Relaxed structures from a DFT study of the aqueous equilibrium [Fe(NO3)(H2O)5]⁺ + NO3⁻ ⇌ [Fe(NO3)2(H2O)3] + 2 H2O; ligand, in any protonation state: nitrate

They can include metastable forms and fragments. Learned potentials proposed many of the starting structures.

A dissolved species (1 Fe, 6 H, 2 N and 9 O atoms, quintet), relaxed in B3LYP-D4 in a continuum of water:
18
pbc="F F F"
Fe 0.013 0.044 0.052
O 2.207 -0.561 -0.39
N 2.623 0.595 -0.106
O 1.737 1.434 0.242
O 3.81 0.897 -0.16
O -2.284 0.025 0.341
N -2.292 1.239 0.68
O -1.163 1.818 0.698
O -3.324 1.832 0.975
O -0.344 -2 -0.461
O -0.226 0.698 -1.982
O 0.28 -0.469 2.123
H 0.312 -2.407 -1.051
H -1.209 -2.186 -0.863
H -1.102 0.581 -2.385
H 0.41 0.359 -2.632
H -0.483 -0.861 2.578
H 1.035 -1.039 2.341

A dissolved species (1 Fe, 8 H, 2 N and 10 O atoms, quintet), relaxed in B3LYP-D4 in a continuum of water:
21
pbc="F F F"
Fe 0.5 0.216 0.17
O -1.661 0.607 0.249
N -2.62 -0.21 0.392
O -3.752 0.115 0.018
O -2.412 -1.328 0.916
O 0.248 -1.332 -1.341
N -0.449 -1.309 -2.401
O -0.681 -0.218 -2.966
O -0.879 -2.371 -2.864
O 0.205 -1.328 1.601
O 0.792 1.758 1.629
O 0.583 1.617 -1.417
O 2.62 -0.121 0.12
H 0.405 -1.092 2.521
H -0.769 -1.494 1.56
H 0.027 2.019 2.168
H 1.537 1.681 2.248
H 0.103 1.164 -2.152
H 0.119 2.456 -1.259
H 2.931 -1.022 -0.064
H 3.153 0.192 0.869

A dissolved species (1 Fe, 4 H, 2 N and 8 O atoms, quintet), relaxed in B3LYP-D4 in a continuum of water:
15
pbc="F F F"
Fe 0.197 -0.002 -0.04
O -0.717 1.686 -0.992
N -1.702 1.052 -1.505
O -1.729 -0.185 -1.271
O -2.549 1.622 -2.172
O -0.266 -1.69 1.195
N -0.951 -1.052 2.066
O -1.058 0.187 1.869
O -1.46 -1.621 3.018
O 1.802 0.994 0.825
O 1.311 -0.996 -1.484
H 0.869 -1.582 -2.12
H 2.455 1.445 0.265
H 2.146 -1.431 -1.244
H 1.651 1.574 1.59

A dissolved species (1 Fe, 8 H, 2 N and 10 O atoms, quintet), relaxed in B3LYP-D4 in a continuum of water:
21
pbc="F F F"
Fe -0.208 -0.465 -0.164
O -1.152 2.522 -1.201
N -1.047 2.533 0.043
O -0.843 1.448 0.674
O -1.136 3.588 0.682
O 2.462 0.774 1.526
N 1.833 -0.069 2.204
O 0.969 -0.809 1.642
O 2.048 -0.203 3.413
O 1.524 0.454 -0.99
O -1.918 -1.263 0.828
O 0.301 -2.446 -0.807
O -1.316 -0.108 -1.968
H -1.35 0.872 -2.006
H 2.046 0.722 -0.195
H 1.343 1.267 -1.488
H -1.846 -2.177 1.148
H -2.257 -0.745 1.577
H 1.04 -2.887 -0.357
H 0.44 -2.598 -1.755
H -0.934 -0.411 -2.806

A dissolved species with 12 outer waters (1 Fe, 30 H, 2 N and 21 O atoms, quintet), relaxed in B3LYP-D4 in a continuum of water:
54
pbc="F F F"
Fe 0.9 0.13 -1.234
O 3.136 -0.633 -1.333
N 3.579 0.554 -1.29
O 2.705 1.465 -1.293
O 4.777 0.8 -1.252
O -1.409 0.53 -1.05
N -1.238 1.775 -0.986
O -0.063 2.192 -1.151
O -2.172 2.548 -0.75
O 0.404 -1.919 -1.225
O 0.694 0.078 -3.37
O 0.957 0.199 0.892
H -0.252 -2.11 -1.937
H 0.038 -2.278 -0.375
H -0.052 -0.53 -3.575
H 1.491 -0.342 -3.78
H 0.052 0.059 1.283
H 1.512 -0.52 1.305
O -1.224 0.779 4.534
H -0.324 1.091 4.717
H -1.708 1.574 4.188
O 3.004 -1.119 -4.202
H 2.881 -1.997 -4.596
H 3.281 -1.292 -3.284
O -2.663 2.776 3.357
H -2.026 3.275 2.789
H -3.144 2.213 2.714
O 2.128 -1.943 2.014
H 2.839 -2.292 1.427
H 1.326 -2.462 1.798
O -3.635 1.11 1.278
H -4.512 0.737 1.101
H -3.386 1.6 0.471
O -1.405 -0.382 2.056
H -2.215 0.064 1.717
H -1.303 -0.058 2.985
O 4.177 -2.672 0.294
H 4.054 -3.521 -0.158
H 3.947 -1.995 -0.375
O -0.93 4.06 1.629
H -1.323 3.815 0.775
H -0.058 3.594 1.649
O -3.543 -0.778 -2.3
H -4.026 -1.368 -1.701
H -2.972 -0.236 -1.717
O -1.279 -1.883 -3.382
H -2.17 -1.578 -3.079
H -1.434 -2.563 -4.054
O -0.448 -2.765 1.196
H -0.93 -1.985 1.571
H -1.032 -3.53 1.306
O 1.498 2.754 1.783
H 1.361 1.835 1.45
H 2.136 3.146 1.168

A dissolved species with 12 outer waters (1 Fe, 32 H, 2 N and 22 O atoms, quintet), relaxed in B3LYP-D4 in a continuum of water:
57
pbc="F F F"
Fe 0.648 0.996 -0.375
O -1.334 1.643 0.421
N -2.424 1.343 -0.163
O -2.776 1.954 -1.172
O -3.123 0.422 0.318
O -0.512 -0.057 -1.92
N -0.89 0.238 -3.088
O -0.483 1.28 -3.639
O -1.676 -0.529 -3.671
O 0.587 -0.879 0.623
O 1.504 1.914 1.354
O 0.646 2.736 -1.604
O 2.576 0.51 -1.138
H 1.331 -0.986 1.274
H -0.239 -0.957 1.184
H 1.046 1.648 2.183
H 1.608 2.896 1.364
H 0.238 2.454 -2.452
H 0.083 3.456 -1.209
H 2.682 -0.323 -1.676
H 3.296 0.514 -0.489
O 3.087 4.034 -1.292
H 2.299 3.5 -1.543
H 3.798 3.385 -1.175
O 0.311 0.67 3.506
H 0.051 1.014 4.373
H -0.45 0.135 3.176
O -2.603 -3.38 2.51
H -3.459 -3.391 2.964
H -2.802 -3.638 1.569
O -0.698 4.49 -0.079
H -1.093 3.711 0.353
H 0.119 4.67 0.438
O 2.693 -1.709 -2.618
H 3.48 -2.258 -2.482
H 1.947 -2.211 -2.205
O -0.554 -5.214 -0.695
H -0.103 -4.36 -0.908
H -0.123 -5.53 0.114
O -3.35 -1.759 -1.592
H -2.744 -1.47 -2.302
H -3.346 -1.018 -0.958
O -1.545 -0.906 2.214
H -1.941 -1.801 2.381
H -2.185 -0.431 1.643
O -3.013 -4.072 -0.078
H -2.162 -4.508 -0.316
H -3.068 -3.269 -0.647
O 1.83 4.605 1.062
H 2.413 4.527 0.264
H 2.289 5.187 1.687
O 0.494 -2.772 -1.36
H 0.549 -2.164 -0.582
H -0.187 -2.352 -1.911
O 2.346 -1.035 2.675
H 1.758 -0.41 3.156
H 3.171 -0.544 2.535
